First-principles data

r2SCAN with HSE06 band edges gives an Ag_i center in paratellurite (tellurium dioxide) (best-case growth conditions for incorporation, μ_Ag = 0 eV with the elemental standard state as zero) (remark: a lower state may be missing; an unsure finite-size correction; not checked against measurements) an energy of formation for net charge +3 with the electron chemical potential at the VBM of -1.33 eV. r2SCAN with HSE06 band edges predicts that a Sb_Mg center in cubic ordered Mg0.25Zn0.75Se (#215) (alloy with ordered site occupancies, growth conditions best suited to forming the defect, μ_Sb − μ_Sb(elemental) = 0 eV, μ_Mg − μ_Mg(elemental) = -2.46 eV) (remark: not checked against measurements) has an energy of formation for net charge +2 with the electron chemical potential at the VBM of -0.51 eV, an energy of formation for net charge +1 with the electron chemical potential at the VBM of 0.06 eV, an energy of formation for net charge 0 with the electron chemical potential at the VBM of 2.13 eV, an energy of formation for net charge -1 with the electron chemical potential at the VBM of 4.64 eV and a formation energy with the Fermi level at midgap of 1.37 eV. r2SCAN+rVV10 with HSE06 band edges gives a Cu_Mo center in alpha-molybdenum ditelluride (under the most favourable growth conditions for the dopant, Δμ_Cu = -0.14 eV and Δμ_Mo = -0.92 eV relative to the elemental phases) (remark: the defect may not keep this charge in a larger cell; not checked against measurements) an energy of formation for net charge -3 with the electron chemical potential at the VBM of 5.52 eV and an energy of formation for net charge -4 with the electron chemical potential at the VBM of 6.92 eV. r2SCAN with HSE06 band edges predicts that P on Al's site in Al8SbAs7 (F-43m) (an ordered alloy, on the 16e site with 3 As + 1 Sb neighbours at a mean 2.49 Å, in the growth that favours it most, with chemical potentials relative to the elements of -0.95 eV for P and -0.54 eV for Al) (remark: not checked against measurements) has an energy of formation for net charge +2 with the electron chemical potential at the VBM of 1.45 eV, an energy of formation for net charge +1 with the electron chemical potential at the VBM of 2.10 eV, an energy of formation for net charge 0 with the electron chemical potential at the VBM of 3.16 eV, an energy of formation for net charge -1 with the electron chemical potential at the VBM of 5.11 eV, an energy of formation for net charge -2 with the electron chemical potential at the VBM of 7.10 eV and a formation energy with the Fermi level at midgap of 2.92 eV. r2SCAN with HSE06 band edges predicts that a W_i center in inverse spinel zinc orthostannate (#91) (best-case growth conditions for incorporation, μ_W = -1.16 eV with the elemental standard state as zero) (remark: a lower state may be missing; the guest may have taken a host atom's site; an unsure finite-size correction; not checked against measurements) has an energy of formation for net charge +6 with the electron chemical potential at the VBM of -8.25 eV and an energy of formation for net charge +5 with the electron chemical potential at the VBM of -7.39 eV. r2SCAN+rVV10 with HSE06 band edges gives a Cr_Ge center in cristobalite-like germanium diselenide (#122) (under the most favourable growth conditions for the dopant, Δμ_Cr = -2.11 eV and Δμ_Ge = -0.9 eV relative to the elemental phases) (remark: the defect may not keep this charge in a larger cell; an unsure finite-size correction; not checked against measurements) an energy of formation for net charge -4 with the electron chemical potential at the VBM of 10.02 eV. r2SCAN with HSE06 band edges predicts that a Cd_Sr center in Aurivillius-phase SBT (#36) (under the most favourable growth conditions for the dopant, Δμ_Cd = -1.42 eV and Δμ_Sr = -6.05 eV relative to the elemental phases) (remark: not checked against measurements) has an energy of formation for net charge 0 with the electron chemical potential at the VBM of 0.34 eV and a formation energy with the Fermi level at midgap of 0.34 eV. r2SCAN with HSE06 band edges predicts that Ru on La's site in rhombohedral LaAlO3 (R-3c) (in the growth that favours it most, with chemical potentials relative to the elements of 0 eV for Ru and -7.09 eV for La) (remark: not checked against measurements) has an energy of formation for net charge -3 with the electron chemical potential at the VBM of 14.66 eV and a formation energy with the Fermi level at midgap of 3.03 eV.